| crystal | system | functional | remark | hydrogen binding energy at ε$_F$ = ε$_{VBM}$(Ge), taking interstitial H at a depth of 6.8 Å in Ge as the reference (positive when binding is favourable) [eV] | binding energy E$_b$ vs. H_i located 6.8 Å into the Ge (E$_F$ at mid-gap of Ge, positive = bound) [eV] | BE vs. interstitial H at depth 6.8 Å in Ge (E$_F$ at Ge CB edge, positive = bound) [eV] |
|---|---|---|---|---|---|---|
| a Ge dangling bond (backed by two Ge and one O) with added H near the interface of Al2O3 on Ge(001) | 0.8 Å into the Ge from interface 1, the upper (001) face of Ge against Al2O3 | r2SCAN meta-GGA | one site in one model; a lower structure may be missing; not checked against measurements | 2.05 | 2.05 | 1.87 |